{"formula": "tetragonal Ru2Al3", "sg": "I4/mmm, tetragonal", "case": "Re solute, chemical-potential range limited by precipitation of the pure elements or by vacancies forming spontaneously, without other compounds as competing phases", "xc": "optB86b-vdW on r²SCAN geometries", "remark": "the same calculation in r2SCAN missed its lab check", "Q (V_Ru mechanism, equilibrium, Ru-rich, from the most stable site) [eV]": 6.14, "activation energy for Al-vacancy-mediated diffusion at equilibrium under Ru-rich conditions, referenced to the most stable site [eV]": 2.56, "activation energy for Ru-vacancy-mediated diffusion at equilibrium under Al-rich conditions, referenced to the most stable site [eV]": 3.35, "Q (V_Al mechanism, equilibrium, Al-rich, from the most stable site) [eV]": 5.34}
{"formula": "cubic RuAl", "sg": "Pm-3m, cubic", "case": "Cr solute, chemical-potential range limited by precipitation of the pure elements or by vacancies forming spontaneously, without other compounds as competing phases", "xc": "optB86b-vdW on r²SCAN geometries", "remark": "the same calculation in r2SCAN missed its lab check; this route is in doubt", "Q (V_Ru mechanism, equilibrium, Ru-rich, from the most stable site) [eV]": 4.89, "activation energy for Al-vacancy-mediated diffusion at equilibrium under Ru-rich conditions, referenced to the most stable site [eV]": 5.80, "activation energy for Ru-vacancy-mediated diffusion at equilibrium under Al-rich conditions, referenced to the most stable site [eV]": 2.53, "Q (V_Al mechanism, equilibrium, Al-rich, from the most stable site) [eV]": 8.47}
{"formula": "cubic RuTi", "sg": "Pm-3m, cubic", "case": "Cr solute, chemical-potential range limited by precipitation of the pure elements or by vacancies forming spontaneously, without other compounds as competing phases", "xc": "DFT-r2SCAN", "remark": "this method missed its lab check; this route is in doubt", "Q (V_Ru mechanism, equilibrium, Ru-rich, from the most stable site) [eV]": 8.42, "activation energy for Ti-vacancy-mediated diffusion at equilibrium under Ru-rich conditions, referenced to the most stable site [eV]": 4.76, "activation energy for Ru-vacancy-mediated diffusion at equilibrium under Ti-rich conditions, referenced to the most stable site [eV]": 5.47, "Q (V_Ti mechanism, equilibrium, Ti-rich, from the most stable site) [eV]": 8.60}
{"formula": "RuSi", "sg": "Pm-3m", "case": "dissolved In, rich limits set by the pure elements or spontaneous vacancies, ignoring other compounds", "xc": "RPBE on r²SCAN geometries", "remark": "the same calculation in r2SCAN missed its lab check; may not be converged with the cell's size; this route is in doubt", "Q (V_Ru mechanism, equilibrium, Ru-rich, from the most stable site) [eV]": 6.67, "activation energy for Ru-vacancy-mediated diffusion at equilibrium under Si-rich conditions, referenced to the most stable site [eV]": 5.26}